First-principles data

Crystal	Case	Method	Remark	Interatomic distance between bonded O and Ga atoms [Å]	Bond length between surface O and adsorbate Hf [Å]
amorphous InGaZnO4 with 6.9 OH per nm²	surface O atom (bonded to Ga, and to Hf of the adsorbate; 0.3 Å below the adsorbate-free surface's top heavy atom) beside the adsorbed product of the step O-H* + O-Hf(NEtMe)3* → (O)2Hf(NEtMe)2* + HNEtMe (earlier: Hf(NEtMe)4 binds at O-H and loses NEtMe as HNEtMe), coverage 0.86 per nm²	r²SCAN+rVV10	one small patch, and a learned potential made the glass; the surface is metastable, as it has a lower form; the product may have lower forms	1.92	1.88